Calculated properties

The (1 1 2) facet of Cr2SnTeO8 [Cmmm] (outermost layer 4 O, subsurface Cr2SnTe) was studied in r2SCAN+U, where its outer atoms move out from slab middle (O) equals -0.01 Å.
F on Se's site in MgZn3Se4 [P-43m] (in the growth that favours it most) was studied in r2SCAN with HSE06 band edges, where its formation energy with Fermi level in mid gap equals 1.57 eV.
Within r²SCAN, Te on Si's site next to interstitial O in diamond cubic Si [Fd-3m] is found to have a binding energy (positive if they attract) (Te_Si(+2) + O_i(0) → Te_Si–O_i(+2)) of 0.13 eV, a binding energy (positive if they attract) (Te_Si(+1) + O_i(0) → Te_Si–O_i(+1)) of 0.08 eV and a binding energy (positive if they attract) (Te_Si(0) + O_i(0) → Te_Si–O_i(0)) of 0.03 eV.
Within r2SCAN+U, pyroxmangite (MnSiO3) [P-1] is found to have an energy above hull of 0.0 meV/atom and a density of 3.75 g/cm³. Experiment gives MnSiO3 (rhodonite, triclinic, P-1) a density of 3.72 g/cm³.
Fluorine incorporated on the oxygen sublattice in alpha-HfW2O8 (4a position with (x, y, z) = (0.48, 0.48, 0.48)) was studied in r2SCAN with HSE06 band edges (remark: further charges may be stable), where its zero phonon line (hole capture at charge 0) equals 4.06 eV, its relaxation energy (hole capture at charge 0) equals 0.78 eV, its mean phonon energy (hole capture at charge 0) equals 102 meV, its lower bound on the Huang Rhys factor (hole capture at charge 0) equals 7.7, its classical barrier to nonradiative capture (hole capture at charge 0) equals 3.44 eV and its emission peak if radiative (hole capture at charge 0) equals 3.28 eV.
A disordered solid solution of LaLuxSc1−xO3 (x = 0.875) [Pnma] was studied in r²SCAN, where its formation energy equals -3.79 eV per atom.
The copper self-interstitial in CuAu-type CuInS2 was studied in HSE06, where its transition level above valence band (+1/0) equals 1.18 eV and its transition level below conduction band (+1/0) equals 0.01 eV.
Within r²SCAN, the (112) surface of YCuP2 [P4/nmm] (ending in P over Y) is found to have a surface energy of 1.00 J/m².
Within r2SCAN+rVV10, a random alloy of Ga0.867Mn0.133Sb [F-43m] is found to have a mean sizes of spin moments in atomic spheres (Mn) of 4.07 μB.
Within r2SCAN with HSE06 band edges, a vacancy on the oxygen sublattice in BaBi2O6 [P-31m] (in equilibrium with the competing phases the host would decompose into) is found to have a formation energy with Fermi level in mid gap of 0.89 eV.
Within r2SCAN+rVV10, BiCuF6 [C2/m] is found to have a sizes of spin moments (with spin-orbit coupling, Cu) of 1.19 μB.
The (1 1 0) facet of CsCeSiS4 [Pnma] (outermost layer S (out of 3 S), subsurface Cs, 2 S (out of 3 S), Si, CeS, CeS, Si and 3 S) was studied in r2SCAN+rVV10, where its outer atoms move out from slab middle (S) equals -0.25 Å.
Within r2SCAN+rVV10 with HSE06 band edges, a vacancy on the sulfur sublattice in ordered SrSe0.2S0.8 [C2/m] (on the 4i (0.4, 0, 0.1) site) (remark: further charges may be stable) is found to have a transition level above valence band (+2/+1) of 1.48 eV, a transition level below conduction band (+2/+1) of 1.81 eV, a transition level above valence band (+1/0) of 2.76 eV and a transition level below conduction band (+1/0) of 0.53 eV.
Within HSE06, the tantalum–scandium complex (Ta_Zr–Sc_Zr) in monoclinic ZrO2 (remark: shallow levels aren't counted) is found to have a highest stable charge of 2 e and a lowest stable charge of -1 e.
Within r2SCAN with HSE06 band edges, N on P's site in BaCuSi2P3 [P21/m] (site 4f at 0.38 0.55 0.25, in the growth that favours it most) is found to have a formation energy with Fermi level in mid gap of 1.93 eV.
A vacancy on the strontium sublattice in Li2SrGeS4 [I-42m] was studied in r2SCAN with HSE06 band edges (remark: further charges may be stable), where its transition level above valence band (-1/-2) equals 0.90 eV and its transition level below conduction band (-1/-2) equals 2.35 eV.
Within r2SCAN with HSE06 band edges, antisite oxygen on the tellurium sublattice in LaAgOTe [P4/nmm] is found to have a zero phonon line (electron capture at charge 0) of 1.32 eV, a relaxation energy (electron capture at charge 0) of 0.48 eV, an emission peak if radiative (electron capture at charge 0) of 0.84 eV and an emission width at 300 K (electron capture at charge 0) of 0.38 eV.
A small electron polaron in β-La2WO6 was studied in r²SCAN, where its trapping energy equals 0.84 eV, its level below conduction band equals 1.82 eV, its distortion energy equals 0.98 eV and its hopping barrier equals 0.34 eV.
The (1 0 -1) facet of Gd2SiO5 [P21/c] (outermost layer O, subsurface 2 O) was studied in r²SCAN, where its filled surface states above valence top equals 0.36 eV, its empty surface states below conduction bottom equals 0.27 eV and its tensile surface stress averaged over directions equals 1.8 N/m.
Within HSE06, the hydrogen–aluminum complex (H_i–Al_Si) in sinoite (Si2N2O) (remark: shallow levels aren't counted) is found to have a highest stable charge of 1 e and a lowest stable charge of -2 e.
Within HSE06, the lithium–sulfur complex (Li_i–S_O) in monoclinic HfO2 (remark: S_O–Li_i(+7) may not be converged; the host may rearrange around S_O–Li_i(+7); a level of S_O–Li_i may be missing; shallow levels aren't counted) is found to have a highest stable charge of 7 e.
The (1 0 0) facet of Cr2XeF10 [P-1] (outermost layer F, subsurface XeF) was studied in r2SCAN+U+rVV10, where its cleavage energy equals 17.9 meV/Å² and its tensile surface stress averaged over directions equals 0.1 N/m.
The (0 0 1) facet of krauskopfite (BaSi2O4(OH)2·2H2O) (outermost layer H (out of O3H), subsurface O (out of SiOH), H, SiH (out of SiOH), H, 3 O (out of O3H) and BaO) was studied in r²SCAN, where its surface energy equals 0.78 J/m².
Within r²SCAN, the (210) surface of BaSr3O4 [Pm-3m] (ending in Sr2O2 over BaSrO2, from the bulk band edges) is found to have an ionization potential of 3.23 eV.
Br on S's site in Ba3ThSe5S2 [Imm2] (in the growth that favours it most) was studied in r2SCAN+rVV10 with HSE06 band edges, where its formation energy with Fermi level in mid gap equals 0.58 eV.
Within r2SCAN+rVV10, a disordered solid solution of In6.25Ga0.75Te10 [R32] is found to have a formation energy of -0.42 eV per atom.
Antisite zinc on the cadmium sublattice in ordered Cd0.8Zn0.2Te [R3m] (Wyckoff position 3a at (0, 0, 0), chemical potentials most favourable to the defect) was studied in r2SCAN+rVV10 with HSE06 band edges, where its formation energy with Fermi level at valence band top (charge 0) equals 0.01 eV.
Within r²SCAN, a neutral vacancy on the arsenic sublattice in V2CAs MAX phase (As-rich conditions) is found to have a formation energy of 1.48 eV.
Antisite antimony on the sulfur sublattice in CdAlSbS [R3m] was studied in HSE06 (remark: further charges may be stable), where its transition level above valence band (0/-1) equals 0.09 eV and its transition level below conduction band (0/-1) equals 0.96 eV.
The (1 1 0) facet of Zn4P6N12Te [I-43m] (outermost layer a half layer of P, subsurface 2 N, from the bulk band edges) was studied in HSE06, where its ionization potential equals 7.54 eV.
Ge on Si's site in Be2GeSiAs4 [I-4] (in the growth that favours it most) was studied in r2SCAN with HSE06 band edges, where its formation energy with Fermi level at valence band top (charge 0) equals 0.01 eV.
F on O's site in ZnSe2O5 [Pbcn] (site 4c at 0 0.43 0.25) was studied in HSE06, where its transition level above valence band (+1/0) equals 2.52 eV, its transition level below conduction band (+1/0) equals 1.89 eV, its transition level above valence band (0/-1) equals 2.64 eV and its transition level below conduction band (0/-1) equals 1.77 eV.